Simulation summary

O vacancy with added OH near the interface of nitrided SiO2 on the polar faces of 4H-SiC, 0.9 Å into the amorphous SiO₂ from interface 1, the Si face, (0001), of 4H-SiC against nitrided SiO₂ by HSE (remark: one site in one model; one charge is only metastable; a lower structure may be missing; this method missed its lab check) -> thermodynamic transition level ε(+1/0) relative to the 4H-SiC valence band maximum 3.23 eV